Calculated properties

hexagonal Y₆FeBi₂ [P6̄2m, #189] / DFT (r2SCAN) / net moment 0.1 μB per atom